ZnIn2S4 [R3m], (11-20) surface by r2SCAN+rVV10 → VBM depth below vacuum 5.37 eV
(11-20)-oriented rhombohedral LaWN3 surface [R3c] by DFT-r2SCAN → VBM depth below vacuum 5.40 eV